DFT results

1. RuIrCo in P3m1, (11-20) surface, 6.6 Å film: LDA magnetic moment 0.4 μB/atom